DFT results

RbAuScTe3 (P21/m) by r2SCAN+rVV10 => heat of formation -0.95 eV per atom